DFT results

amorphous HfO2 surface with F at an areal density of 6.7 atoms/nm², F atom (bonded to 2 Hf of the surface) of reacted XeF2 (split into Xe (with no bond to the surface) and 2 × F (on Hf)), 0.84 nm⁻² coverage; PBEsol ΔSCF on r2SCAN+rVV10 geometries (remark: its lab check passed, but had no case like this; one small patch, and a learned potential made the glass; the surface is metastable, as it has a lower form; other products may be lower); core-level F 1s binding energy (from the vacuum level of the adsorbate-free surface, calibrated to one measured line) 691.48 eV